[DFT (LDA)] hexagonal AlCoHf(10-10) surface [P-62m], 17.7 Å thin film: D(E) averaged from about 0.2 eV below to about 0.2 eV above EF = 0.799 states/eV per atom
[DFT (LDA)] tetragonal Mg2ScY3(101) surface [P4/mmm], 3.5 Å thin film: D(E) averaged from about 0.2 eV below to about 0.2 eV above EF = 2.572 states/eV per atom
[hybrid DFT (HSE06)] tetragonal AlFe2(101) surface [I4/mmm], 13.6 Å thin film: D(E) averaged from about 0.2 eV below to about 0.2 eV above EF = 0.249 states/eV per atom, electron spin polarization in an energy window around EF = 5.61 %, largest atomic spin magnetic moment = 3.039 μB
[DFT-PBEsol] trigonal AlAu6La2(11-20) surface [P-3m1], 6.3 Å thin film: D(E) averaged from about 0.2 eV below to about 0.2 eV above EF = 0.519 states/eV per atom
[r2SCAN+rVV10] orthorhombic Al2Ni2Ru3Ti3(010) surface [Amm2], 4.1 Å thin film: D(E) averaged from about 0.2 eV below to about 0.2 eV above EF = 0.664 states/eV per atom
[r2SCAN+rVV10] TiBi2 [I4/mcm], (101) surface, 8.9 Å film: D(E) averaged from about 0.2 eV below to about 0.2 eV above EF = 0.684 states/eV per atom
[r2SCAN+SOC] orthorhombic hafnium diantimonide(010) surface [Pnnm], 3.7 Å thin film: D(E) averaged from about 0.2 eV below to about 0.2 eV above EF = 0.707 states/eV per atom
[hybrid DFT (HSE06)] tetragonal ordered NbW0.2Mo0.8(101) surface [P4/mmm], 6.3 Å thin film (remark: doubtful): D(E) averaged from about 0.2 eV below to about 0.2 eV above EF = 0.661 states/eV per atom
[DFT-PBEsol] RhGa4 [P-421c], (001) surface, 6.5 Å film: D(E) averaged from about 0.2 eV below to about 0.2 eV above EF = 0.529 states/eV per atom
[DFT (r2SCAN)] tetragonal Cu4Ni2Y [I4/mmm]: D(E) averaged from about 0.2 eV below to about 0.2 eV above EF = 0.476 states/eV per atom
[DFT (r2SCAN)] tetragonal AlBaSnZn2(100) surface [I4mm], 6.9 Å thin film: D(E) averaged from about 0.2 eV below to about 0.2 eV above EF = 0.434 states/eV per atom
[HSE03] hexagonal Cu2In3Y3 [P-62m]: D(E) averaged from about 0.2 eV below to about 0.2 eV above EF = 0.511 states/eV per atom
[DFT (r2SCAN)] rhombohedral InMg2N(11-20) surface [R-3m], 4.8 Å thin film: D(E) averaged from about 0.2 eV below to about 0.2 eV above EF = 0.303 states/eV per atom
[hybrid DFT (HSE06)] monoclinic C3SiTa3Ti(010) surface [Cm], 7.6 Å thin film: D(E) averaged from about 0.2 eV below to about 0.2 eV above EF = 0.338 states/eV per atom
[DFT-PBEsol] Mn3Fe, (0001) film, about 12 Å thick ({0001} on the underlying hexagonal axes), with Co for the outermost Fe: D(E) averaged from about 0.2 eV below to about 0.2 eV above EF = 1.268 states/eV per atom
[MS-B86bl] tetragonal CaPt3Sc2(110) surface [P4/mmm], 9.2 Å thin film (remark: doubtful): D(E) averaged from about 0.2 eV below to about 0.2 eV above EF = 0.503 states/eV per atom